Computed values

Formula	Case	Method	Remark	Result
a-InGaZnO4 (cooling rate 270 K/ps)	O atom (neighbours Ga at 1.89 Å (which has 4 O), Zn at 1.99 Å (4 O), Zn at 2.02 Å (4 O), Ga at 2.08 Å (5 O)), sample 8, generated by quenching, no defect introduced, smeared by 1 eV, energy axis anchored to the peak position measured for ZnO	r²SCAN with half a core hole	such values missed their lab check; a learned potential made the glass	photon energy at which the O K-edge absorption cross section first reaches 0.25 Mb 532.57 eV; spectral centroid Ec of the oxygen K-edge absorption in the range 528 to 548 eV 539.33 eV; O K-edge XANES peak energy (peak 1 of 3) 534.9 eV; E_peak (O K-edge XAS, 2nd of 3 peaks) 538.8 eV; E_peak (O K-edge absorption, peak 3 of 3) 540.7 eV
amorphous Ga-Zn oxide (Ga:Zn = 2:1)	O atom (neighbours Ga at 1.83 Å (which has 4 O), Ga at 1.84 Å (4 O), Zn at 1.94 Å (4 O); 2.25 Å from the defect) at an O vacancy (charge 0; the missing O was bonded to 2 Ga and 1 Zn; nearest metals Ga at 1.4 Å, Ga at 1.7 Å, Zn at 2.3 Å, Ga at 3.1 Å and Ga at 3.1 Å), 1 eV broadening, energy scale calibrated to ZnO's measured peak	LAK with a full core hole on r²SCAN geometries	such values missed their lab check; a learned potential made the glass	photon energy at which the O K-edge absorption cross section first reaches 0.25 Mb 532.63 eV; spectral centroid Ec of the oxygen K-edge absorption in the range 528 to 548 eV 538.85 eV; O K-edge XANES peak energy (peak 1 of 2) 535.3 eV; E_peak (O K-edge XAS, 2nd of 2 peaks) 545.9 eV
amorphous In-Ga oxide (In:Ga = 1:5)	O atom (neighbours Ga at 1.87 Å (which has 4 O), Ga at 1.90 Å (4 O), Ga at 2.03 Å (4 O); 2.38 Å from the defect) at an O vacancy (charge 0; the missing O was bonded to 1 In and 2 Ga; nearest metals Ga at 1.4 Å, In at 1.7 Å, Ga at 2.6 Å, Ga at 3.5 Å and Ga at 3.5 Å), 1 eV broadening, energy scale calibrated to ZnO's measured peak	LAK with a full core hole on r²SCAN geometries	such values missed their lab check; a learned potential made the glass; includes a lasting rearrangement of the glass	photon energy at which the O K-edge absorption cross section first reaches 0.25 Mb 531.56 eV; spectral centroid Ec of the oxygen K-edge absorption in the range 528 to 548 eV 538.41 eV; O K-edge XANES peak energy (peak 1 of 4) 533.6 eV; E_peak (O K-edge XAS, 2nd of 4 peaks) 535.8 eV; E_peak (O K-edge absorption, peak 3 of 4) 538.3 eV; oxygen K-edge absorption peak energy (4th of 4 peaks) 544.6 eV